## hydrogen transfer step MeC(NiPr)2* + H2O* → MeC(NiPr)(NHiPr)* + OH* on Cu(111), HiPr-amd: N,N'-diisopropylacetamidine, iPr-amd: N,N'-diisopropylacetamidinate
harmonic transition-state theory on rev-vdW-DF2 results
remark: this method missed its lab check on barriers
log10 of the forward rate constant in site⁻¹ s⁻¹ at 200 °C and unit coverages: 10.1
log10 of the forward rate constant in site⁻¹ s⁻¹ at 300 °C and unit coverages: 10.2
log10 of the forward rate constant in site⁻¹ s⁻¹ at 400 °C and unit coverages: 10.3
log₁₀(k_−1/s⁻¹), reverse step, per site with θ = 1 for each reacting adsorbate, T = 300 °C: 10.2

## the reaction H2* + Cl* → HCl* + H* on Al-terminated Al3Ti(110)
harmonic transition-state theory on RPBE//rev-vdW-DF2 results
remark: DFT didn't follow the whole path
log10 of the forward rate constant in site⁻¹ s⁻¹ at 200 °C and unit coverages: -4.5
log10 of the forward rate constant in site⁻¹ s⁻¹ at 300 °C and unit coverages: -2.1
log10 of the forward rate constant in site⁻¹ s⁻¹ at 400 °C and unit coverages: -0.4
log₁₀(k_−1/s⁻¹), reverse step, per site with θ = 1 for each reacting adsorbate, T = 300 °C: 9.6

## elementary step MoHCl3* + * → MoCl3* + H* on Mo(110)
harmonic transition-state theory on rev-vdW-DF2 results
remark: this method missed its lab check on barriers; further bonds break past the saddle
log10 kf(200 °C) in s⁻¹: 7.0
log10 kf(300 °C) in s⁻¹: 8.2
log10 kf(400 °C) in s⁻¹: 9.0
log₁₀(k_−1/s⁻¹), reverse step, per site with θ = 1 for each reacting adsorbate, T = 300 °C: 12.4

## dissociation of adsorbed SiHI3 into SiI3* and H* on Si-terminated NiSi2(111)
harmonic transition-state theory on RPBE//rev-vdW-DF2 results
remark: the reactant is unbound in this method, so this means little
log10 kf(200 °C) in s⁻¹: 10.3
log10 kf(300 °C) in s⁻¹: 10.8
log10 kf(400 °C) in s⁻¹: 11.1

## the reaction SiCl3I* → SiCl2I* + Cl* on Si-terminated C49-TiSi2(021) (axes a < c < b)
harmonic transition-state theory on r2SCAN+rVV10//rev-vdW-DF2 results
remark: the same calculation in rev-vdW-DF2 missed its lab check on barriers
log10 kf(200 °C) in s⁻¹: 5.3
log10 kf(300 °C) in s⁻¹: 6.6
log10 kf(400 °C) in s⁻¹: 7.4
log10 of the reaction probability per incident gas molecule at 300 °C: -6.8

## decomposition of adsorbed CH3NH to adsorbed CH3 and adsorbed NH on Al/Ir-terminated IrAl(110)
harmonic transition-state theory on rev-vdW-DF2 results
remark: this method missed its lab check on barriers; a lower path, on which other bonds change too, may exist
log10 kf(200 °C) in s⁻¹: -6.2
log10 kf(300 °C) in s⁻¹: -2.7
log10 kf(400 °C) in s⁻¹: -0.1
log₁₀(k_−1/s⁻¹), reverse step, per site with θ = 1 for each reacting adsorbate, T = 300 °C: -5.4

## SiH2N(C(CH3)(NCH(CH3)2))(CH(CH3)2)* → iPr-amd* + SiH2* on the Ni/Si-terminated NiSi(111) surface, iPr-amd: N,N'-diisopropylacetamidinate
harmonic transition-state theory on optB88-vdW//rev-vdW-DF2 results
remark: the same calculation in rev-vdW-DF2 missed its lab check on barriers
log10 kf(200 °C) in s⁻¹: 4.6
log10 kf(300 °C) in s⁻¹: 5.9
log10 kf(400 °C) in s⁻¹: 6.9
log₁₀(k_−1/s⁻¹), reverse step, per site with θ = 1 for each reacting adsorbate, T = 300 °C: 2.5

## elementary step MoO(NH)Cl3* → MoO(NH)Cl2* + Cl* on β-Mo2N(001) (Mo/N termination)
harmonic transition-state theory on optB88-vdW//rev-vdW-DF2 results
remark: the same calculation in rev-vdW-DF2 missed its lab check on barriers
log10 kf(200 °C) in s⁻¹: 12.1
log10 kf(300 °C) in s⁻¹: 12.2
log10 kf(400 °C) in s⁻¹: 12.3
log₁₀(k_−1/s⁻¹), reverse step, per site with θ = 1 for each reacting adsorbate, T = 300 °C: 3.7

## dissociation of adsorbed HCN into CH* and N* on Si-terminated TaSi2(10-12)
harmonic transition-state theory on r2SCAN+rVV10//rev-vdW-DF2 results
remark: the same calculation in rev-vdW-DF2 missed its lab check on barriers
log10 kf(200 °C) in s⁻¹: 3.8
log10 kf(300 °C) in s⁻¹: 5.5
log10 kf(400 °C) in s⁻¹: 6.7
log10 of the reaction probability per incident gas molecule at 300 °C: 0.0

## the reaction Al(CH3)(Cp)* → Al(CH3)* + (Cp)* on Al/Sc-terminated Al3Sc(111)
harmonic transition-state theory on rev-vdW-DF2 results
remark: this method missed its lab check on barriers
log10 kf(200 °C) in s⁻¹: 11.1
log10 kf(300 °C) in s⁻¹: 11.5
log10 kf(400 °C) in s⁻¹: 11.7
log₁₀(k_−1/s⁻¹), reverse step, per site with θ = 1 for each reacting adsorbate, T = 300 °C: 3.3

## the reaction C2H6* → 2 CH3* on Ru(0001)
harmonic transition-state theory on rev-vdW-DF2 results
remark: this method missed its lab check on barriers
log10 kf(200 °C) in s⁻¹: -8.2
log10 kf(300 °C) in s⁻¹: -4.7
log10 kf(400 °C) in s⁻¹: -2.3
log₁₀(k_−1/s⁻¹), reverse step, per site with θ = 1 for each reacting adsorbate, T = 300 °C: -8.8
log10 of the reaction probability per incident gas molecule at 300 °C: -16.7

## reaction Rh(C2H4)2(Cp)* + H* → Rh(C2H4)2* + CpH* on Rh(111)
harmonic transition-state theory on rev-vdW-DF2 results
remark: this method missed its lab check on barriers; only an estimate, as no saddle converged
log10 of the forward rate constant in site⁻¹ s⁻¹ at 200 °C and unit coverages: 3.9
log10 of the forward rate constant in site⁻¹ s⁻¹ at 300 °C and unit coverages: 5.5
log10 of the forward rate constant in site⁻¹ s⁻¹ at 400 °C and unit coverages: 6.7
log₁₀(k_−1/s⁻¹), reverse step, per site with θ = 1 for each reacting adsorbate, T = 300 °C: -4.9